Simulation summary

formula & space group & system & functional & remark & result & measured \\
\hline
gas-phase dissociative electron attachment e⁻ + GeMe3(tBu) → GeMe3 + tBu⁻ & - & - & PBE0-D3(BJ)//ωB97X-D3(BJ) & not checked against measurements & thermodynamic threshold (T = 0 K) 3.14 eV & - \\
t-HfO$_{2}$:Nd (P42/nmc) with 12.5% Nd on the cation sublattice and 3.12% charge-compensating V_O on the O sublattice & - & zero pressure, one Hf$_{28}$Nd$_{4}$O$_{62}$ SQS & r2SCAN+rVV10 & the tetragonal cell is distorted, and is tetragonal only on average & average AIM (Bader) charge of Nd 2.21 e; average AIM (Bader) charge of Hf 2.73 e; average AIM (Bader) charge of O -1.38 e & - \\
the reaction CCHOH* → CHC* + OH* on Ru(0001) & - & - & rev-vdW-DF2 & not checked against measurements & energy change of the surface reaction, each species adsorbed on its own -0.53 eV & - \\
InGaZnO$_{4}$ in the amorphous state & - & O atom (bonded to 2 In and 1 Ga; 2.72 Å from the defect) at interstitial H (charge -1; as a hydroxyl; nearest metals Ga at 2.5 Å, Ga at 2.5 Å, Ga at 2.8 Å, Ga at 2.9 Å and In at 3.0 Å) & r2SCAN meta-GGA & such values missed their lab check; a learned potential made the glass; metals trap two of the electrons, and in HSE06 such forms are almost never as stable as charge +1; includes a lasting rearrangement of the glass & ¹⁷O C_Q 5.75 MHz; quadrupolar asymmetry 0.13 & - \\
pair of neutral Be and Ag atoms in vacuum & - & CM-frame energies, classical scattering off the repulsive wall of the lowest electronic state found & scalar-relativistic ωB97M-V & not checked against measurements & σ$_{MT}$(E = 100 eV) 2.27 Å²; σ$_{MT}$(E = 300 eV) 1.26 Å²; σ$_{MT}$(E = 1000 eV) 0.555 Å²; σ$_{MT}$(E = 3000 eV) 0.233 Å² & - \\
rhombohedral BaTiO$_{3}$ & - & Ge$_{\mathrm{Ba}}$ & r2SCAN with HSE06 band edges & - & ZPL energy for electron capture by the +2 charge state 2.08 eV; lattice reorganization energy λ (e⁻ capture, initial q = +2) 1.84 eV; mean energy of the phonons coupled to electron capture by a center of charge +2 22 meV; Huang–Rhys factor S (lower bound, electron capture, q = +2) 85.3; classical ΔE$_{b}$ for nonradiative electron capture at charge +2 0.01 eV & - \\
gas-phase reaction Ag(NEtMe) → Ag(NHMe) + C2H4 & - & - & transition-state theory on CCSD(T)//PBE0-D3(BJ) & not checked against measurements & log10(k∞/s⁻¹) at 200 °C -9.6; log10(k∞/s⁻¹) at 300 °C -5.6; log10(k∞/s⁻¹) at 400 °C -2.8 & - \\
fluorine incorporated in place of oxygen in an amorphous In-Ga-O network (In-to-Ga ratio of 1 to 2) & - & charge state +1, fluoride ion, F–Ga bond lengths 1.96, 2.04 and 2.20 Å & r2SCAN meta-GGA & a learned potential made the glass & highest local vibrational mode frequency of the defect (harmonic, frozen host) 427 1/cm; net atomic charge of that F from Bader analysis -0.81 e & - \\
Al(775) slab & Fm-3m & vicinal to (111), no surface reconstruction & LDA on rescaled PBEsol geometries & not checked against measurements & γ$_{surf}$ 1.06 J/m2 & Al (fcc, Fm-3m): mean surface energy = 1.1 J/m² \\
interstitial H in amorphous Ga-Zn oxide (Ga:Zn = 1:2) & - & 156-atom sample no. 5 & HISS & a learned potential made the glass; not checked against measurements & energy below the CB edge at which the formation energies of the most stable +1 site and the most stable -1 site cross (hydride only for charge -1) 0.21 eV; E$_{c}$ − E(+1/-1), lowest-energy site for each charge state 0.27 eV & - \\
gaseous MoO2Cl(NEtMe) & - & name: chloro(ethylmethylamido)dioxomolybdenum & ωB97M-V//ωB97X-D3(BJ) & - & Mo(4d) character of the attached electron's orbital at the anion's equilibrium geometry 63 %; O(2p) character of the attached electron's orbital at the anion's equilibrium geometry 18 %; Cl(3p) character of the attached electron's orbital at the anion's equilibrium geometry 8 %; contribution from outside the free atoms' occupied shells to the extra electron's orbital in the optimised anion 5 %; rms radius of the added electron's orbital at the anion equilibrium geometry 1.6 Å & - \\
aqueous-phase reaction of H$_{2}$O$_{2}$ with the titanium silicate model cluster Ti(OH)$_{3}$–OSi(OH)$_{3}$ that breaks the Ti–O bond but preserves the O–O bond & - & pathway other than the lowest located, new ligand first coordinates at the metal center, 3 additional waters treated explicitly, 1 molar etchant & PBE0-D3(BJ)/SMD//B3LYP-D4 & this method missed its lab check; the metal has fewer neighbors than in many solids, so may react far more easily than its film; the metal may hold too few waters; ωB97M-V's barriers on metals are below measured ones; forms with a further bridge, which can be much lower, were left out & largest free energy barrier at 25 °C measured from the reactants or any preceding minimum 54.1 kJ/mol & - \\
amorphous Ga-Zn oxide (Ga:Zn = 1:5) & - & Zn atom (bonded to 4 O; 3.96 Å from the defect) at interstitial H (charge +1; as a hydroxyl; nearest metals Zn at 2.4 Å, Zn at 2.5 Å, Zn at 2.5 Å, Zn at 2.6 Å and Zn at 2.6 Å) & r2SCAN meta-GGA & not checked against measurements; a learned potential made the glass; without the cell's charged background, about 0.2 eV higher per unit of positive charge; with the core hole its sign may differ & Zn 1s binding energy shift without final-state effects, relative to the Zn average in the defect-free film -0.18 eV; initial-state Zn 1s core-level binding energy shift relative to the same atom in the defect-free structure 0.07 eV & - \\
otherwise H-covered Si(001)-2×1 & - & band of the B-Cl stretch of Cl bonded to B (mixed with the Si-B stretch of B bonded to two Cl and Si; one mode per cell) at the reacting site after the step BCl3(g) → BCl2* + Cl* (at the two atoms of one dimer (bare Si and bare Si)), 2.4 nm² cell & DFT (PBEsol) & the product may have lower forms & mean internuclear distance r of the bonds taking part in the stretch 1.749 Å & - \\
amorphous SiBCN (hydrogen content 8 at.%, cell composition Si$_{28}$B$_{24}$N$_{54}$C$_{8}$H$_{10}$) & - & reaction B-N + NH3 → B-NH2 + H-N of one molecule with one B-N bond, one representative 1.58 Å bond forming angles of 103°, 106° and 136° at N, with 3 N ligands on the attacked B and 3 B and 1 Si on the leaving N & r2SCAN+rVV10 & barely checked against measurements; the glass is a bond-switching model; other bonds change too; this glass's gap and easiest reactions may be those of defects; probably about 0.2 eV too low, to judge by coupled cluster on molecules; includes the molecule's move from another atom, where it may react more easily & activation barrier ΔE‡ referenced to the molecule's most stable precursor state at the bond 2.14 eV & - \\
Gd-doped polar orthorhombic HfO$_{2}$ (Pca2₁) with Gd on 6.25% of cation sites and charge-compensating vacancies on 1.56% of O sites & - & (111) film, ε$_{xx}$ = ε$_{yy}$ = +3%, single SQS cell (Hf$_{30}$Gd$_{2}$O$_{63}$) & r2SCAN+rVV10 & - & mean Born effective charge on Gd atoms 4.00 e; mean Born effective charge on Hf atoms 5.17 e; mean Born effective charge on O atoms -2.59 e & - \\